DFT results

compound & space group & case & theory & remark & engineering tensile strain at the peak stress [%] \\
\hline
MgAl2O4 & Fd-3m & spinel structure, in tension along [111], other stresses relaxed & RPBE & not checked against measurements & 17.5 \\
IrSi & Pnma & MnP-type structure, axes b < a < c, in tension along [001], other stresses relaxed & PBEsol & not checked against measurements & 16.2 \\
hafnium diboride & P6/mmm, No. 191 & AlB2-type structure, in tension along [10-10], other stresses relaxed & r2SCAN & not checked against measurements & 11.3 \\
titanium diboride & P6/mmm, No. 191 & AlB2-type structure, in tension along [2-1-10], other stresses relaxed & r2SCAN & not checked against measurements; in r2SCAN an instability sets in before the peak & 25 \\